Computed values

tetragonal (P42/nmc) Hf0.75Zr0.25O2 with Ba on 3.12% of the cation sites and compensating vacancies on 1.56% of the O sites, stress-free, one quasi-random Hf23Zr8BaO63 cell by DFT-PBEsol (remark: the same calculation in r2SCAN+rVV10 missed its lab check; the tetragonal cell is distorted, and is tetragonal only on average) -> energy relative to the polar orthorhombic Pca2_1 phase 42.1 meV per formula unit
monoclinic HfO2, substitutional selenium on the oxygen site (SeO), charge +1, spin 1/2, on the O site with 3 Hf at a mean 2.08 Å, about C1 symmetry, nucleus: O with 4 Hf at 2.13 to 2.32 Å, 2.93 Å from the atom with the most spin by DFT-HSE06 (remark: this charge is never the stable one) -> integrated p spin density inside the atomic PAW sphere 0.014 electrons
bcc Mo Σ3 (111)[1-10] symmetric tilt grain boundary containing Y solute, one solute atom per 0.69 nm² by DFT-r2SCAN (remark: this method missed its lab check) -> min E_seg vs. substitutional solute in bulk Mo (E_seg < 0: segregation favored) -1.33 eV
WO2 adsorbed on Si-terminated tetragonal WSi2(112) precovered with 16.9 Si per nm², 1.24 nm² cell by rev-vdW-DF2 (remark: this method missed its lab check on clean surfaces; the surface itself rearranges; an adsorbed state may be short-lived; the layer has a lower arrangement that the search missed) -> binding energy to the surface (negative if bound) -4.96 eV